Computed values

## amorphous In2O3, O atom (neighbours In at 2.04 Å (which has 5 O), In at 2.06 Å (6 O), In at 2.06 Å (5 O)), defect-free, quenched sample 2, 1 eV broadening, energy scale calibrated to ZnO's measured peak
r2SCAN with a full core hole results
remark: not checked against measurements; a learned potential made the glass
O K-edge XANES peak height (absolute cross section, peak 1 of 3): 0.71 Mb
O K-edge absorption cross section at the 2nd of 3 peaks: 0.88 Mb
O K-edge NEXAFS cross section at the 3rd of 3 maxima: 0.96 Mb

## an antiparallel bilayer of HfS2 in AbC AcB stacking, sites lettered from the bottom, anions in capitals, doped by two symmetric gates, carriers at 300 K, atoms held fixed
rev-vdW-DF2 results
remark: not checked against measurements
n_1/n<sub>tot</sub> (layers numbered from the bottom) at electron doping n<sub>tot</sub> = 0.3×10¹³ cm⁻²: 0.29
n_2/n<sub>tot</sub> (layers numbered from the bottom) at electron doping n<sub>tot</sub> = 0.3×10¹³ cm⁻²: 0.71
n_1/n<sub>tot</sub> (layers numbered from the bottom) at electron doping n<sub>tot</sub> = 1×10¹³ cm⁻²: 0.38
n_2/n<sub>tot</sub> (layers numbered from the bottom) at electron doping n<sub>tot</sub> = 1×10¹³ cm⁻²: 0.62
n_1/n<sub>tot</sub> (layers numbered from the bottom) at electron doping n<sub>tot</sub> = 3×10¹³ cm⁻²: 0.45
n_2/n<sub>tot</sub> (layers numbered from the bottom) at electron doping n<sub>tot</sub> = 3×10¹³ cm⁻²: 0.55

## bare amorphous InGaZnO4, surface Zn atom (bonded to 3 O, and to N of the adsorbate; 1.6 Å below the adsorbate-free surface's top heavy atom) beside intact adsorbed pyridine, coverage 0.86 per nm²
r2SCAN ΔSCF on r2SCAN+rVV10 geometries results
remark: its lab check passed, but had no case like this; one small patch, and a learned potential made the glass; its calibration, in a metal, may not carry over
Zn 2p3/2 binding energy (referenced to the vacuum level of the adsorbate-free surface, calibrated to one measured line): 1027.33 eV

## gas-phase ion-pair process e⁻ + SO(OH)<sub>2</sub> → SO(OH)⁺ + OH⁻ + e⁻, parent molecule: sulfurous acid
r2SCAN-D4//ωB97X-D3(BJ) results
remark: not checked against measurements
0 K thermochemical limit for the reaction: 10.28 eV

## amorphous multicomponent oxide with In, Ga and Zn cations in a mole ratio of 3:1:2, O atom (bonded to 3 Ga; 2.87 Å from the defect) at an O vacancy holding two H (charge 0; as two H on metals; the missing O was bonded to 2 In and 1 Ga; nearest metals Ga at 1.8 Å, In at 2.1 Å, In at 2.4 Å, Ga at 3.4 Å and Zn at 3.5 Å)
r²SCAN results
remark: not checked against measurements; a learned potential made the glass; with the core hole its sign may differ
O 1s binding energy shift without final-state effects, relative to the O average in the defect-free film: 0.85 eV
initial-state contribution to the O 1s binding energy shift, referenced to the same atom with no defect present: 0.04 eV

## formation of [Ti(C<sub>6</sub>H<sub>5</sub>O<sub>7</sub>)(OH)<sub>3</sub>]²⁻ and 2 H<sub>2</sub>O from [TiO(OH)<sub>4</sub>]²⁻ and C<sub>6</sub>H<sub>8</sub>O<sub>7</sub> in aqueous solution, ligand, in any protonation state: citrate
ωB97M-V/SMD//B3LYP-D4 with 12 explicit outer waters results
remark: not checked against measurements, and ωB97M-V/SMD's mean absolute error on binding constants is 1.8 log units
log10 equilibrium constant (25 °C): 19.7
standard reaction free energy ΔG° at 25 °C: -112.3 kJ/mol

## noncrystalline SiO<sub>2</sub> surface with 4.1 OH per 100 Å², etch step (*O)3SiF + COF2(g) → (*O)2SiF2 + *OCOF (COF2 breaking the Si-O back bond), fourfold-coordinated Si, initially 1.58 Å from F and 1.60/1.61/1.63 Å from its O neighbors, 1.63 Å bond dissociates, 1.45 nm² simulation cell
HSE06-D3(BJ)//r2SCAN+rVV10 results
remark: r2SCAN+rVV10 missed its lab check on barriers; one patch of a glass that a learned potential made; one site of one small amorphous model; the reference surface relaxed to a lower form; the surface is metastable, as it has a lower form
E(TS) − E(adsorbed reactants): 2.08 eV
E<sub>TS</sub> (relative to separated reactants): 1.68 eV
backward barrier: 3.35 eV
overall energy barrier (largest rise from any state to a later one): 2.08 eV

## bare Mo(110) slab, surface Mo atom (bonded to 10 Mo, and to W of the adsorbate; level with the adsorbate-free surface's top heavy atom) beside the adsorbed product of the step WF5* → WF4* + F* (earlier: WF6 dissociates at its bond to F), coverage = 0.89/nm2
r2SCAN ΔSCF on r2SCAN+rVV10 geometries results
remark: its lab check passed, but had no case like this; the product may have lower forms
binding energy E<sub>b</sub> of the molybdenum 3d5/2 level with respect to the Fermi energy after calibration to one experimental line: 227.59 eV
Mo 3d5/2 core-level shift with respect to the substrate line: -0.31 eV
initial-state contribution to the substrate-referenced molybdenum 3d5/2 binding-energy shift: -0.33 eV
final-state contribution to the Mo 3d5/2 core-level shift relative to the substrate peak: 0.02 eV

## reaction Ru(Cp)* → Ru(cyclo[CCHCHCHCH])* + H* on Ru(0001)
harmonic transition-state theory on r2SCAN+rVV10//rev-vdW-DF2 results
remark: the same calculation in rev-vdW-DF2 missed its lab check on barriers
lg(k<sub>fwd</sub>/s⁻¹) at 200 °C: 3.0
lg(k<sub>fwd</sub>/s⁻¹) at 300 °C: 4.5
lg(k<sub>fwd</sub>/s⁻¹) at 400 °C: 5.6
base-10 logarithm of the per-site reverse rate constant in s⁻¹ at 300 °C and unit coverages: 2.1

## two-atom system of uncharged Na and Ca in free space, lowest-energy electronic solution found, head-on encounter, energy as E<sub>CM</sub>
scalar-relativistic PBE0 results
remark: not checked against measurements
r<sub>min</sub>(E = 1 eV): 2.482 angstrom
r<sub>min</sub>(E = 3 eV): 1.996 angstrom
r<sub>min</sub>(E = 10 eV): 1.528 angstrom
r<sub>min</sub>(E = 30 eV): 1.208 angstrom
r<sub>min</sub>(E = 100 eV): 0.863 angstrom
r<sub>min</sub>(E = 300 eV): 0.609 angstrom

## single Rh atom on free-standing monolayer 1H-MoSe<sub>2</sub> with a single Mo vacancy
rev-vdW-DF2 on r2SCAN+rVV10 geometries results
remark: the same calculation in r2SCAN+rVV10 missed its lab check
E<sub>b</sub> at the lowest-energy site, relative to the free atom (positive = bound): 9.04 eV
saddle-point energy for permeation relative to the free atom: -5.03 eV
lowest-energy-site energy with respect to an adatom on the pristine monolayer: -6.03 eV
energy at the through-sheet saddle point with respect to an adatom on the defect-free sheet: -2.02 eV

## clean Si(001)-(2×1) surface, reaction GeH4(g) → GeH3* + H* (dissociative adsorption) at neighbouring atoms of two dimers in one row (bare Si and bare Si), surface cell area 2.36 nm²
r2SCAN+rVV10 results
remark: this method missed its lab check on barriers
surface reaction barrier from the adsorbed reactant, E<sub>act</sub>: 0.33 eV
TS energy vs. separated reactants: -0.12 eV

## reaction of adsorbed RhCl(PF3)2 with adsorbed Si to give adsorbed Rh(PF3)2 and adsorbed SiCl on Rh(111) pre-covered with 10.2 Si atoms per nm², slab area 1.57 × 10⁻¹⁴ cm² per cell
rev-vdW-DF2 results
remark: the barrier may be too low, as DFT didn't follow the whole path
Rh-Cl bond length in the transition state (breaking bond): 3.02 angstrom
Cl-Si bond length in the transition state (forming bond): 2.60 angstrom
imaginary frequency of the transition state (magnitude, rigid slab): 77 cm⁻¹
net charge on the adsorbate at the saddle point (Bader partitioning): -0.39 e
ΔE<sub>ZPE</sub>‡ for the forward reaction: -0.01 eV

## one Pd atom on free-standing graphene with a trivacancy, where it lands, in a periodic sheet of 69 atoms
r2SCAN+rVV10 results
WF, atom side: 4.52 eV

## beta-Si3N4 (space group P63/m), Y on Si's site, charge 0, spin 1/2, about Cs symmetry, nucleus: N with 3 Si at 1.75 to 1.78 Å, 2.84 Å from the atom with the most spin, mean of 2 alike
r2SCAN on HSE06 geometries results
¹⁴N quadrupole coupling constant e²qQ/h: -1.25 MHz
Voronoi spin population of the atom: 0.100 electrons

## monoclinic HfO<sub>2</sub>, substitutional indium impurity at the hafnium site, using elemental reference phases for the atomic chemical potentials
r2SCAN with HSE06 band edges results
remark: not checked against measurements
E<sub>form</sub> (E<sub>F</sub> at midgap): 6.29 eV
thermodynamically stable charge state at E<sub>F</sub> = E<sub>VBM</sub> + E<sub>g</sub>/2: -1 e